Compound & Case & Method & Remark & Δ(E_vac − E_VBM) relative to the bare film (bulk VBM, mean of the two faces) [eV] \\
\hline
a free-standing (110) film of 8 cation layers cut from tetragonal (P42/nmc) ZrO2 & indexed on a 3.6 × 3.6 × 5.2 Å cell, with 2 H2O taken up on each face per 26 Å² cell & r2SCAN+rVV10 & not checked against measurements; the bare film is only metastable; sensitive to the arrangement of H & -2.05 \\
a free-standing (100) film of 6 cation layers cut from polar orthorhombic (Pca21) HfO2 & polar axis c, with 4 H2O taken up on each face per 25 Å² cell & HSE06 on r2SCAN+rVV10 geometries & not checked against measurements; the bare film is only metastable; some molecules are loosely bound and turn easily; sensitive to the arrangement of H & -2.40 \\
vacuum-separated Hf0.5Zr0.5O2 (101) slab containing 8 cation planes and constructed from the non-centrosymmetric orthorhombic structure (space group Pca2_1) & P ∥ c, alternating Hf/Zr planes, 1 HF(ads)/37 Å² on each face & r2SCAN+rVV10 & not checked against measurements; the bare film is only metastable; it may have no barrier to the lower form; sensitive to the arrangement of H; only metastable & 1.14 \\